DFT results

BEEF-vdW predicts that Ba3Ni2O6(101) (space group I4/mmm, no. 139) (11.4 Å thick film) (remark: doubtful: it includes the strain energy of another functional's geometry) has a surface energy of 0.65 J/m².
r2SCAN+rVV10 predicts that a lanthanum-on-strontium substitution (La_Sr) in SrAg2S2 (space group Fddd, no. 70) (1 out of 6) has a substitution energy of 0.41 eV.
r²SCAN gives Nb8Au(100) (space group I4/mmm, no. 139) (4.8 Å thick film) a mean distance to the nearest neighbour of 2.706 Å, a distance between the film's outermost nuclei of 2.990 Å and a shortest distance between two atoms of 2.665 Å.
GGA-PBEsol predicts that MgCoGa2 (space group P21/c, no. 14) has a bulk modulus of 102 GPa.
r2SCAN+rVV10 predicts that ZrNbMn4(10-10) (space group P-3m1, no. 164) (4.2 Å thick film) has a work function of 3.73 eV.
DFT-LDA predicts that a sheet of Bi3SbS2Te4 (space group Pm) (2 layers) (remark: doubtful) has an electron affinity of 4.81 eV.
PET-MAD-S 1.6 (machine-learned potential) predicts that Ge substituting for Al (next to 4 Ag and 8 Al) in Ag6Al5 (space group Cm) (1 in 15) has a substitution energy of 0.54 eV.
HSE predicts that TaRu(110) (space group Cmmm, no. 65) (9.0 Å thick film) has a density of states within about 0.2 eV of the Fermi level of 0.348 states/eV per atom.
r²SCAN predicts that the (010) surface of Cu2HgGeSTe3 (space group Cm) (12.7 Å film) has an ionization potential of 5.21 eV.
vdW-DF-cx gives a (100) film of Ca2Ni2Ge (about 9 Å thick (on the ordered crystal's own axes), with Sr for the outermost Ca) a work function of 1.09 eV.
MACE-MPA-0 (machine-learned potential) gives P substituting for O in RuO3 (space group P6322) (1 in 18) a substitution energy of -3.66 eV.
TASK predicts that Mg2ScTaO6 (space group R3, no. 146) has a theoretical widest gap near the Fermi level of 5.603 eV and a theoretical gap between filled and empty levels of 5.603 eV.
SevenNet-0 (machine-learned potential) gives a selenium-on-tellurium substitution (Se_Te) in Sn3AsTe2 (space group P-1, no. 2) (1 out of 12) a substitution energy of -0.32 eV.
MS0 predicts that Al4Se3STe2 (space group Cm, no. 8) has a formation energy of -0.88 eV per atom.
r²SCAN gives a carbon-on-selenium substitution (C_Se) (next to 1 Ti and 2 Zr) in ordered Zr0.5Ti0.5Se2 (space group P2/m, no. 10) (1 out of 16) (remark: doubtful: it includes the strain energy of another functional's geometry) a substitution energy of 4.21 eV.
r²SCAN predicts that a neutral platinum-on-magnesium antisite defect (Pt_Mg) in Mg2PtPd3 (space group Cmmm, no. 65) (periodic cell with 36 atoms) has a density of states within about 0.4 eV of the Fermi level of 0.523 states/eV per atom.